Computed values

When the (001) surface of Y2FeC2 in C2/m (11.3 Å film) is calculated with r2SCAN (remark: doubtful), the specific surface energy is 1.9 J/m2.
We ran PET-MAD-S 1.6 (machine-learned potential) on monoclinic AuScCaTe3(110) surface in #11 (10.9 Å slab) and found that its specific surface energy is 0.4 J/m2.
When the (010) surface of Ba3Ge4 in Immm (10.0 Å film) is calculated with optB88-vdW (remark: doubtful: it includes the strain energy of another functional's geometry), the specific surface energy is 0.8 J/m2.
We ran PBEsol on hexagonal InTi6Sb2(10-10) surface in #189 (6.3 Å slab) and found that its specific surface energy is 1.8 J/m2.
When cubic BiPdTe(001) surface in #198 (13.3 Å slab) is calculated with optB88-vdW (remark: doubtful: it includes the strain energy of another functional's geometry), the specific surface energy is 0.6 J/m2.
We ran SevenNet-l3i5 (machine-learned potential) on monoclinic PdSr2Ge2(010) surface in #12 (8.8 Å slab) and found that its specific surface energy is 0.6 J/m2.
When the (010) surface of ScZrGa4 in Imm2 (9.8 Å film) is calculated with PBEsol, the specific surface energy is 1.7 J/m2.
We ran r2SCAN+D3(BJ)-ATM on tetragonal SnAg5Mg4(110) surface in #123 (4.8 Å slab) and found that its specific surface energy is 0.9 J/m2.